Calculated properties

crystal & method & remark & result \\
\hline
C2/m SrBi2O4(100) on C2/m Ga4GeO8(001) & r2SCAN+rVV10 with HSE06 band edges & - & valence offset (film less substrate) 3.02 eV; conduction offset (film less substrate) 2.31 eV \\
crystalline Os on amorphous ZrO2 with 4.5 O/nm² between them & r2SCAN & a learned potential made the glass; this method failed its lab check & effective work function 5.116 eV \\
TiO2(100) (P42/mnm)/CaO2(001) (I4/mmm) interface & r2SCAN+rVV10 & - & work of separation 0.51 J/m²; shortest distance across 1.94 Å; interface dipole 1.20 eV \\
2D heterostructure ZrSSe/MoSSe & r2SCAN+rVV10 with HSE06 band edges & this method failed a lab check: barrier for holes & hole barrier from the lower sheet into the upper 0.692 eV \\
YOF(0001) (R-3m)/ScAlN2(010) (Pmc21) [wurtzite (10-10)] interface & r2SCAN+rVV10 & - & work of separation 1.01 J/m²; shortest distance across 2.19 Å; interface dipole -0.04 eV \\
Y2BiO2(001) (I4/mmm)/RuP2(101) (Pnnm) contact & r2SCAN+rVV10 with HSE06 band edges & this method failed a lab check: a barrier's change between two metals on one substrate & electron barrier 0.45 eV; hole barrier 0.60 eV \\
Zr3GeO8(001) (I-42m)/Ta(100) (Im-3m) interface & r2SCAN+rVV10 & an idealized interface; this method failed its lab check & inverse interface capacitance with relaxed ions -0.4 m²/F; added equivalent oxide thickness with relaxed ions -0.1 Å \\
Pm-3m PrCd(100) on P-4m2 AlInAs2(001) [zincblende (100)] & r2SCAN+rVV10 & - & shortest distance across 2.80 Å; interface dipole -1.01 eV \\
V2AlC(0001) (P63/mmc)/XeIF7(112) (I4/m) interface & r2SCAN+rVV10 & this method failed a lab check: work of separation & work of separation 5.30 J/m² \\
InAlP2(001)/V3Si interface & r2SCAN & - & interface energy 0.16 J/m² \\
amorphous Nb0.6Hf0.4O1.97N0.22 on GaN & r2SCAN with hybrid band edges & a learned potential made the glass; this method failed a lab check: barrier for electrons & electron barrier 0.598 eV \\
Co(111) (Fm-3m)/Mg2Ge(111) (Fm-3m) interface & r2SCAN+rVV10 & this method failed a lab check: work of separation & work of separation 1.91 J/m² \\
BaB2Se6(001) (Cmce)/Si3N4(10-10) (P63/m) interface & r2SCAN+rVV10 with HSE06 band edges & - & valence offset (film less substrate) 0.79 eV; conduction offset (film less substrate) -2.41 eV \\
AlN(000-1)/AuCu3 interface & r2SCAN with HSE06 band edges & this method failed its lab check & electron barrier 3.60 eV; hole barrier 2.00 eV \\
AlGaN2(0001)/WSi2 interface & r2SCAN & - & interface energy 2.19 J/m² \\
InAlAs2(001)/Ti5Ge3 interface & r2SCAN & - & interface energy 0.42 J/m² \\